DFT results

Within DFT (r2SCAN), interstitial H near the Al2O3/GaN(0001) interface (3.7 Å into the amorphous Al2O3 from interface 1, the Ga face, (0001), of GaN against Al2O3, bonded to 1 O at charge +1, bonded to 2 Al at charge -1) (remark: one site in one model; its depth differs with its charge; the same calculation in HSE06 missed its lab check) is found to have a transition level above valence band of GaN (+1/-1) of 2.19 eV.